At the HSE06 on r²SCAN geometries level, a Ga atom (bonded to 4 O at 1.79 to 1.88 Å) in In-Ga-Zn oxide (amorphous, 2:2:1 metal atomic ratio) (defect-free, melt-quenched sample 5) (remark: such values missed their lab check; a learned potential made the glass; the sign means little, as η is near 1) shows a nuclear quadrupole coupling constant C_Q of ⁷¹Ga of -18.4 MHz.

According to LAK + Landauer transport, Sn at the Σ7 (21-30)[0001] symmetric tilt grain boundary in hcp Ru (substituting for Ru, 3.28 solute atoms per nm²) (remark: the same calculation in r2SCAN missed its lab check on pure metals' clean boundaries; may not be converged) has a RA_doped − RA_clean of 0.334 fΩ m², an AR of 0.912 fΩ m², a mean electron reflectance of 57.2 % and a Landauer conductance per unit area of 0.6271 ×10¹⁵ S/m².

According to DD-PBE0 on r²SCAN geometries, an extra Y atom in amorphous Si3N4 (Fermi level at mid-gap) (remark: not checked against measurements; a learned potential made the glass; the guest binds to a flaw of the glass in some cells) has a stable charge state q of 1 e.

At the ωB97M-V//ωB97X-D3(BJ) level, gaseous Ir(CO)3 (name: tricarbonyliridium) shows an Ir-centred 5d character of the orbital holding the additional electron in the structurally relaxed anion of 78 %, an Ir-centred 6s character of the orbital holding the additional electron in the structurally relaxed anion of 21 % and an rms radius of the added electron's orbital at the anion equilibrium geometry of 1.3 Å.

According to RPBE on r²SCAN geometries, Ag impurity in Ti (P6$_{3}$/mmc) (remark: the same calculation in r2SCAN missed its lab check on differences between solutes) has an activation energy for vacancy-mediated diffusion at equilibrium, referenced to the most stable site of 2.60 eV.

At the ωB97M-V//ωB97X-D3(BJ) level, the gas-phase dissociation SiMe2F(NHSiMe3)⁺ → SiMe2(NHSiMe3) + F⁺ (remark: not checked against measurements) shows a dissociation energy at 0 K of 15.85 eV.

According to ωB97M-V//ωB97X-D3(BJ), the gas-phase dissociative electron attachment e⁻ + Zr(NEt2) → Zr⁻ + NEt2 (remark: not checked against measurements; a ground state's spin is unsure; an atom's spin-orbit lowering may be too small) has a reaction threshold energy from thermochemistry at 0 K of 3.08 eV.

At the HSE06//r²SCAN+rVV10 level, the reaction 1/2 F2(g) → F(surface) on clean C(100)-(2×1) surface of diamond, with symmetric dimers, after uptake of 11.9 F atoms/nm² (1.01 nm² supercell) (remark: r2SCAN+rVV10 missed its lab check on metals; r2SCAN+rVV10's magnetism here may be an artefact) shows an avg. reaction energy, zero to current coverage of -3.79 eV and a mean reaction energy between 7.9 nm⁻² and this coverage of -3.54 eV.

According to ωB97M-V without VV10//ωB97X-D3(BJ), gaseous W(CO)5(NH3) (name: amminepentacarbonyltungsten) has a net dipole moment of 6.66 D.

At the transition-state theory on rev-vdW-DF2//r²SCAN+rVV10 level, HfCl4 adsorbed on a full inhibitor layer of trimethoxy(propyl)silane (bound by Si(nPr)(OMe)3 + H* → SiC5H13O2* + CH4O; 2.3 per nm²), less one molecule per cell, on hydroxylated monoclinic ZrO2(-111), with 4.5 bridging OH per nm² (1.33 nm² cell, gas at 10 Pa) (remark: not checked against measurements; with estimated vibrations) shows a log10(θ) at adsorption-desorption equilibrium for the intact molecule, 250 °C, reactions ignored of 0.0.

According to r2SCAN, an O atom (bonded to 2 In and 1 Ga; 2.98 Å from the defect) at an O vacancy (charge 0; the missing O was bonded to 2 In and 1 Ga; nearest metals In at 1.5 Å, In at 2.0 Å, Ga at 2.9 Å, Ga at 3.2 Å and In at 3.2 Å) in low-density a-InGaZnO$_{4}$ (ρ = 5.53 g/cm³) (remark: not checked against measurements; a learned potential made the glass; with the core hole its sign may differ) has an O 1s BE shift (initial state only) vs. mean O BE of the defect-free film of -0.23 eV and an O 1s binding energy shift without final-state effects, relative to the same atom in the absence of the defect of 0.16 eV.

At the r²SCAN on r²SCAN+rVV10 geometries level, the bare Co(0001) surface shows an E$_{vac}$ − E$_{F}$ of 5.01 eV.

At the r2SCAN level, an O atom (bonded to 2 In and 2 Zn; 3.62 Å from the defect) at an O vacancy holding two H (charge +2; as one H on metal and a hydroxyl; the missing O was bonded to 3 In and 1 Zn; nearest metals Zn at 1.9 Å, In at 2.0 Å, In at 2.3 Å, In at 2.9 Å and Zn at 3.7 Å) in In-Ga-Zn oxide (amorphous, 1:1:2 metal atomic ratio) (remark: not checked against measurements; a learned potential made the glass; without the cell's charged background, about 0.2 eV higher per unit of positive charge; with the core hole its sign may differ) shows an O 1s BE shift (initial state only) vs. mean O BE of the defect-free film of 0.47 eV and an O 1s binding energy shift without final-state effects, relative to the same atom in the absence of the defect of 0.48 eV.

According to r²SCAN-D4/SMD//B3LYP-D4, the wet-etch reaction in which aqueous OH⁻ breaks the Ge-Ge bond of germanium modeled as a GeH(GeH$_{3}$)$_{2}$-GeH$_{3}$ cluster (with 3 extra water molecules treated explicitly, 1 mol L⁻¹ etchant, direct pathway involving no adduct) (remark: this method missed its lab check; no saddle was found, so a constrained structure stands in for it; in ωB97M-V/SMD it lies below a neighboring minimum, so is no barrier from that side) has a free energy of TS1 (forming Ge-O, breaking Ge-Ge) relative to isolated reactants at 25 °C of 95.2 kJ mol⁻¹.

At the ωB97X-D3(BJ) level, gaseous OsH3⁺ (triplet, cation of: osmium trihydride) shows a zero-point energy of 0.507 eV.

According to r²SCAN+rVV10, the reaction Al-O + H2O → Al-OH + H-O of one molecule with one Al-O bond in a-MgAl$_{2}$O$_{4}$ (transition structure for attack on a 1.83 Å bond picked for a low-energy TS, target Al 4-fold coordinated by O, leaving O 3-fold by Al at 112° and 131° to the bond) (remark: a learned potential made the glass; other bonds change too) has an imaginary frequency ν‡ with the rest of the glass network frozen of 258 1/cm, a separation between the Al under attack and the departing O of 3.10 Å, a d(Al–O) between the attacked atom and the O from the molecule of 2.09 Å, an internuclear distance r from the transferred H to the O of the attacking molecule of 1.00 Å and an O···H distance (leaving atom to transferred atom) of 1.67 Å.